orthorhombic CaCl2(010)/tetragonal AuI(001), fit 2 by r²SCAN+rVV10 => work of separation 0.123 J/m², shortest distance across 3.53 Å, interface dipole 0.350 eV
fcc Pt(100)/orthorhombic SrZrO3(101) by r²SCAN+rVV10 (remark: this method failed a lab check: work of separation) => work of separation 1.72 J/m²
tetragonal ScPO4(100)/orthorhombic MgTe2O5(110) by r²SCAN+rVV10 => work of separation 0.958 J/m², shortest distance across 2.10 Å, interface dipole 0.567 eV
Fm-3m NaF(100) on P213 RuSi(100) by r²SCAN+rVV10 => work of separation 0.751 J/m², shortest distance across 2.34 Å, interface dipole -1.44 eV
cubic TiN(100)/hexagonal Nb2AlC(0001) by r²SCAN+rVV10 => work of separation 3.06 J/m², shortest distance across 2.18 Å, contact potential -1.92 eV
rock-salt CdO(100)/tetragonal ZrO2(001) by r²SCAN+rVV10 => work of separation 1.03 J/m², shortest distance across 2.07 Å, interface dipole -1.89 eV
Fm-3m TiN(100) on Pm-3m BaSnO3(100) by r²SCAN+rVV10 (remark: this method failed a lab check: work of separation) => work of separation 2.72 J/m²
hexagonal MoS2(0001)/orthorhombic BaZnF4(010) by r²SCAN+rVV10 => work of separation 0.310 J/m², shortest distance across 2.94 Å, interface dipole 0.00530 eV